[PBEsol] Ti3Te4 (space group C2/m): average distance from the Ti site to its first coordination shell = 2.754 Å
[r²SCAN+rVV10] Ge2TiCl7F (space group Cm): average distance from the Ti site to its first coordination shell = 1.786 Å
[PBEsol] Ti17O47 (space group P2/m): average distance from the Ti site to its first coordination shell = 1.938 Å